Simulation summary

RPBE gives a vacancy on the selenium sublattice next to a phosphorus dopant on a selenium site in 2H-WSe2 (P6_3/mmc, hexagonal) (2H, lattice at experimental values, defect charge -1, symmetry C1) a mean distance from P to 3 W neighbours (for the defect's P) of 2.448 Å.